O<sub>2</sub> molecule at an interstitial site in amorphous InGaZnO with an In:Ga:Zn ratio of 2:1:3, at a void-edge site hosting molecular O<sub>2</sub> (S = 1) at q = 0, neither O coordinated to a metal, E<sub>F</sub> = E<sub>C</sub>, O<sub>2</sub> gas reference by HSE06 (remark: a learned potential made the glass; not checked against measurements, and a related check on crystals missed; without dispersion; one site in one model) → formation energy in charge state 0 0.75 eV, formation energy in charge state -1 0.58 eV, formation energy in charge state -2 0.01 eV
O-site N dopant in a-InGaZnO<sub>4</sub>, original O coordination: 1 Zn at 1.97 Å, 1 Ga at 2.01 Å, 2 In at 2.11 and 2.54 Å, electron chemical potential at the CBM, referred to half a molecule each of N<sub>2</sub> and O<sub>2</sub> by HSE06 (remark: a learned potential made the glass; not checked against measurements, and a related check on crystals missed; a single hole may be bound too weakly; one site in one model) → formation energy in charge state 0 4.82 eV
Cl interstitial in amorphous In-Zn-O (In:Zn = 5:1), at a site where it relaxes in charge state -1 to a chloride ion with Cl–In bond lengths of 2.56, 2.76 and 2.94 Å, Fermi level at the CBM, relative to ½Cl<sub>2</sub> by HSE06 (relaxed in HSE06) (remark: a learned potential made the glass; not checked against measurements; one site in one model) → formation energy in charge state -1 -0.54 eV
near-interface Si vacancy at SiO<sub>2</sub> on Si(001) (model 3), 3.3 Å inside the Si as measured from interface 2, site with 4 bonds to Si, E<sub>F</sub> = 0 (VBM of Si), relative to elemental Si by HSE06 (remark: one site in one model; a nearby site is lower; a lower state of another sort isn't counted; includes a wider rearrangement of the stack; not checked against measurements) → defect formation energy in charge state -1 4.58 eV
RuH(PF3)2 adsorbed on Al-terminated RuAl(100) by r2SCAN+rVV10//rev-vdW-DF2 (remark: the same calculation in rev-vdW-DF2 missed its lab check) → formation energy referenced to solid Ru and gas-phase HF, PH<sub>3</sub> and H<sub>2</sub> -6.45 eV
Co(CH2CHCH)(CO)3 adsorbed on Si-terminated CoSi2(111) by rev-vdW-DF2 (remark: this method missed its lab check) → formation energy referenced to solid Co and gas-phase CH<sub>4</sub>, H<sub>2</sub>O and H<sub>2</sub> 7.62 eV
CH<sub>2</sub>NH<sub>2</sub>/HfSi(210) (Si termination, lattice parameters b < c < a) by RPBE//rev-vdW-DF2 (remark: the same calculation in rev-vdW-DF2 missed its lab check) → E<sub>form</sub> (ref. CH<sub>4</sub>(g), NH<sub>3</sub>(g), H<sub>2</sub>(g)) 1.38 eV
N_O defect in a-In-Ga-Zn-O with a cation ratio of In:Ga:Zn = 4:1:1, parent site O, CN = 3: Ga 1.82 Å, In 2.11 Å, In 2.17 Å, Fermi level: CBM, references: ½N<sub>2</sub>, ½O<sub>2</sub> by r2SCAN (remark: a learned potential made the glass; not checked against measurements, and a related check on crystals missed; a single hole may be bound too weakly; one site in one model) → formation energy in charge state 0 4.68 eV